At the SevenNet-0+D3(BJ) (machine-learned potential) level, cubic Rb2CaMgF6 (#225) shows a volume of 15.6 Å3/atom.
At the MS0 level, tetragonal TiMnSb (#129) shows a density of states within about 0.2 eV of the Fermi energy of 0.458 states/eV per atom.